Q: What does PBEsol on HSE06 geometries give for B on Si's site next to B on Si's site in beta-Si3N4 (space group P63/m) (charge -1, spin 1/2, about Cs symmetry, nucleus: N with 1 B at 1.59 Å and 2 Si at 1.73 Å, 2.65 Å from the atom with the most spin, mean of 2 alike)?
A: The a_iso(¹⁴N) is 2.51 MHz, the b(¹⁴N) in A∥ = a + 2b is 1.44 MHz, the quadrupolar coupling constant C_Q for nitrogen-14 is -2.41 MHz and the spin-up minus spin-down electron count in the atom's Voronoi cell is 0.025 electrons.

Q: What does DD-PBE0 on HSE06 geometries give for Ti_i in hexagonal gallium nitride (charge +2, spin 1, about C3v symmetry, nucleus: N with 4 Ga at 1.91 to 1.95 Å, 4.14 Å from the atom with the most spin, mean of 3 alike)?
A: The a_iso(¹⁴N) is 1.59 MHz, the b(¹⁴N) in A∥ = a + 2b is 0.15 MHz, the quadrupolar coupling constant C_Q for nitrogen-14 is 0.30 MHz and the spin-up minus spin-down electron count in the atom's Voronoi cell is 0.005 electrons.

Q: What does PBEsol on HSE06 geometries give for Al_N in wurtzite aluminum nitride (space group P63mc) (charge -1, spin 1/2, about Cs symmetry, nucleus: N with 4 Al at 1.85 to 1.93 Å, 3.33 Å from the atom with the most spin, mean of 2 alike)?
A: The a_iso(¹⁴N) is 3.53 MHz, the b(¹⁴N) in A∥ = a + 2b is 0.86 MHz and the spin-up minus spin-down electron count in the atom's Voronoi cell is 0.016 electrons.

Q: What does HSE06 give for the (Va_N–Va_B) defect complex in boron nitride (space group F-43m) (charge -1, spin 1/2, about Cs symmetry, nucleus: N with 4 B at 1.56 to 1.59 Å, 2.45 Å from the atom with the most spin, mean of 2 alike)?
A: The a_iso(¹⁴N) is 7.50 MHz, the b(¹⁴N) in A∥ = a + 2b is 2.44 MHz, the quadrupolar coupling constant C_Q for nitrogen-14 is 0.18 MHz, the electric field gradient asymmetry parameter is 0.13, the spin-up minus spin-down electron count in the atom's Voronoi cell is 0.038 electrons and the s-orbital spin population in the atom's PAW sphere is 0.003 electrons.

Q: What does PBEsol on HSE06 geometries give for O on N's site next to interstitial H in Si2N2O (space group Cmc21) (charge -1, spin 1/2, about C1 symmetry, nucleus: N with 3 Si at 1.69 to 1.82 Å, 1.82 Å from the atom with the most spin) (remark: this charge is never the stable one)?
A: The a_iso(¹⁴N) is 52.5 MHz, the b(¹⁴N) in A∥ = a + 2b is 4.05 MHz, the quadrupolar coupling constant C_Q for nitrogen-14 is -1.96 MHz and the spin-up minus spin-down electron count in the atom's Voronoi cell is 0.107 electrons.